First-principles data

| Compound | Space group | Method | Formation energy from the elements [eV per atom] |
|---|---|---|---|
| hafnium titanium nitride (HfTiN₂) | P4/mmm | r2SCAN | -1.89 |
| MoO₁₅TaTcW₂ | P1̄ | r2SCAN | -2.17 |
| Bi₈In₂IrO₂₈RhTa₄ | P1 | HSE06 | -1.74 |
| alpha-lithium metagallate | - | r2SCAN | -2.18 |
| CuCrO4 | P-1 | r2SCAN+U+rVV10 | -1.32 |
| InSn2Sb | R3m | r2SCAN+rVV10 | -0.08 |
| barium strontium germanide (Ba₃Sr₄Ge₁₃) | P2₁/m | r2SCAN | -0.56 |
| Bi₄Ti₃O₁₂ (BIT) | I4̄3d | r2SCAN | -2.26 |
| AgC₈Hf₁₂S₈ | R3̄m | r2SCAN | -1.28 |
| As₃Mg₂PSi₂ | C2 | r2SCANh | -0.46 |
| Ta-Rh-In compound TaRh₆In₅ | P4/mmm | r2SCAN | -0.52 |
| yttrium nickel rhodium antimonide (Y₃Ni₂RhSb₃) | P3m1 | r2SCAN | -1.01 |
| Sc2GeO5 | Pnnm | HSE06 | -2.99 |
| Rb-Pd-Pt compound Rb₂PdPt | P2₁/m | r2SCAN | 0.04 |
| Ge₁₂O₃₆PdSn₅ | C2 | r2SCANh | -1.67 |
| Pb2Ta2O7 | P2/c | r2SCAN | -2.47 |